methylated a-SiO2 (SiOCH model) with 2.8 Si-CH3 and 1.4 OH per nm², reaction O-[C3H9Si]* + TaCl5 → O-TaCl4* + [C3H9Si]Cl at a full inhibitor layer of (dimethylamino)trimethylsilane (bound by SiMe3(NMe2) + H* → SiC3H9* + C2H7N; 0.7 per nm²), 1.45 nm² supercell | r2SCAN+rVV10 (remark: one patch of a glass that a learned potential made; the slab may have a lower form) | reacting Si-Cl distance at the transition state 2.51 angstrom | reacting Ta-O distance at the transition state 2.13 angstrom | reacting Si-O distance at the transition state 2.31 angstrom | reacting Ta-Cl distance at the transition state 2.43 angstrom